Computed values

H interstitial near the nitrided SiO$_2$/4H-SiC interface on the polar faces, defect 0.3 Å deep in amorphous SiO$_2$ from interface no. 2, nitridated SiO$_2$ on the C face of (000-1) 4H-SiC, bonding to 1 N at net charge +1 and 1 C at -1 / HISS (remark: one site in one model; includes a wider rearrangement of the stack; its rebonding leaves an atom further out short of a bond; the same calculation in HSE06 missed its lab check) / +1/-1 trap level above the valence band edge of 4H-SiC 1.87 eV
a Si vacancy near the interface of Al2O3 on 4H-SiC(0001), 5.9 Å into the 4H-SiC from interface 1, the Si face, (0001), of 4H-SiC against Al2O3, at a site bonded to 4 C / r2SCAN meta-GGA (remark: one site in one model; the same calculation in HSE06 missed its lab check) / -1/-2 trap level above the valence band edge of 4H-SiC 2.01 eV / -2/-3 trap level above the valence band edge of 4H-SiC 2.33 eV